At the DFT-PBE level, zinc telluride (ZnTe) in P3m1 shows a hole conductivity effective mass (directional harmonic mean) of 0.189 m_e. Experimentally, ZnTe (zincblende, F-43m) has a hole mass of 0.6 m_e.
At the DFT-PBE level, tantalum chromium carbide (TaCrC2) in P4/mmm shows a density of states N(E) averaged over approximately E_F ± 0.2 eV of 0.520 states/eV per atom, a mean magnitude of the group velocity on the Fermi surface of 3.354 10⁵ m/s, a spin polarization near the Fermi level of 44.47 %, a G_H of 181.4 GPa, a Hill Young's modulus E_H of 444.2 GPa and a second-order elastic constant C11 of 531.8 GPa.